| Crystal | Theory | Shortest bond from adsorbate C to surface Pt [Å] | C-H bond length within the adsorbate [Å] | Longest C-N bond length within the adsorbate [Å] |
|---|---|---|---|---|
| CHNCH adsorbed on Pt(111) | rev-vdW-DF2 | 1.97 | 1.10 | 1.38 |